Calculated properties

Formula & System & Method & Remark & Shortest bond length W-W [Å] & Longest bond length W-W [Å] & Shortest bond length W-O (to the adsorbate) [Å] & Longest bond length W-O (to the adsorbate) [Å] \\
\hline
bare W(110) slab & surface W atom (bonded to 10 W, and to 2 O of the adsorbate; 0.1 Å above the adsorbate-free surface's top heavy atom; one of 2 alike) beside reacted O3 (split into 3 × O (on W)), adsorbed at an areal density of 0.88/nm² & r2SCAN+rVV10 & other products may be lower & 2.68 & 3.20 & 2.07 & 2.09 \\